{"formula": "o-phase Hf₀.₅Zr₀.₅O₂ with W(001) top and bottom electrodes", "case": "O atom (bonded to 1 Zr at 1.90 Å and 1 W at 1.91 Å with an angle of 142°; 1.7 Å into the orthorhombic Hf0.5Zr0.5O2 from the electrode's outer plane that the polarization points away from) in a stack", "xc": "r²SCAN ΔSCF", "remark": "atoms' shifts narrowly missed their lab check; one small model of the interface; the shift's zero is unsure by a few tenths of an eV", "core-level O 1s binding-energy shift (relative to the mean line 3 to 5.5 Å from the metal in the orthorhombic Hf0.5Zr0.5O2) [eV]": -0.30}
{"formula": "dissociation of adsorbed CH₃CO into adsorbed CH₂CO and H on Co(0001)", "xc": "RPBE//rev-vdW-DF2", "remark": "not checked against measurements", "reaction energy (each species adsorbed separately) [eV]": 0.35}
{"formula": "gas-phase ligand exchange Pt(acac)2 + SiH2Cl2 → Pt(acac)Cl + SiH2ClOC(CH3)(CHC(CH3)(O))", "case": "acac: acetylacetonate", "xc": "ωB97M-V//ωB97X-D3(BJ)", "remark": "not checked against measurements", "transition-state enthalpy at 298 K (relative to the separated reactants, singlet path, step 1 of 2) [kJ/mol]": 104.8}
{"formula": "In-Ga-Zn oxide (amorphous, 1:3:6 metal atomic ratio)", "case": "O atom (bonded to 1 Ga and 3 Zn; 2.95 Å from the defect) at an O vacancy (charge 0; the missing O was bonded to 1 In and 2 Zn; nearest metals Zn at 1.6 Å, Zn at 1.7 Å, In at 1.9 Å, Zn at 3.0 Å and Zn at 3.0 Å)", "xc": "r²SCAN", "remark": "not checked against measurements; a learned potential made the glass; with the core hole its sign may differ", "initial-state O 1s binding-energy shift (relative to its element's mean in the defect-free film) [eV]": 0.59, "initial-state O 1s binding-energy shift (relative to the same atom without the defect) [eV]": 0.09}
{"formula": "Ag(111) bearing 0.9 terrace Br per nm²", "case": "etch step *AgBr + *Br → AgBr2(g) (the Ag is an adatom, and takes Br from the terrace), 1.15 nm² supercell", "xc": "r²SCAN+rVV10", "remark": "not checked against measurements; the open-shell product is less sure", "overall barrier (largest rise from any state to a later one, desorption included) [eV]": 3.84}
{"formula": "La₂CCl", "sg": "R3̄m", "case": "DFT-r2SCAN optimised crystal structure", "xc": "HSE06 + Boltzmann transport with a constant relaxation time", "remark": "the same calculation in r2SCAN missed its lab check on Hall coefficients for a constant mean free path; so anisotropic that a polycrystal's value can lie far from the mean", "ordinary weak-field Hall coefficient at 295 K (negative if electron-like) (field along a) [×10⁻¹⁰ m³/C]": -5.06, "ordinary weak-field Hall coefficient at 295 K (negative if electron-like) (field along c) [×10⁻¹⁰ m³/C]": -4.51, "ordinary weak-field Hall coefficient at 295 K (negative if electron-like) (averaged over directions) [×10⁻¹⁰ m³/C]": -4.88}
{"formula": "α-phase Al₂O₃(0001) surface after hydroxylation, with an areal density of bridging OH of 15.3 nm⁻²", "case": "reaction O-H* + GaEt3 → O-GaEt2* + C2H6 (first ligand exchange), 1.37 nm² supercell", "xc": "transition-state theory on rev-vdW-DF2//r²SCAN+rVV10", "remark": "r2SCAN+rVV10 missed its lab check on barriers; a higher saddle may lie on the way; a lower path may exist", "log10 of the rate constant of crossing the barrier in s⁻¹ (from the adsorbed state, 100 °C)": -3.4, "log10 of the rate constant of crossing the barrier in s⁻¹ (from the adsorbed state, 200 °C)": 0.2, "log10 of the rate constant of crossing the barrier in s⁻¹ (from the adsorbed state, 300 °C)": 2.5, "log10 of the rate constant of crossing the barrier in s⁻¹ (from the adsorbed state, 400 °C)": 4.1}
{"formula": "the reaction CH3CH(CH3)CHC(CH3)CH3* → CH3C(CH3)CHC(CH3)CH3* + H* on Ru(10-15)", "xc": "rev-vdW-DF2", "C-H distance in the transition state (breaking bond) [Å]": 1.43, "magnitude of the transition state's imaginary frequency (rigid slab) [cm-1]": 591, "net Bader charge on the adsorbate in the transition state [e]": -0.22, "zero-point correction to the forward barrier [eV]": -0.08}